r2SCAN gives a (0 0 1)-oriented CoMnB<sub>3</sub> surface (space group Cmcm, No. 63) (CoMnB3-terminated, with CoMnB3 beneath) a tensile surface stress averaged over directions of 3.1 N/m.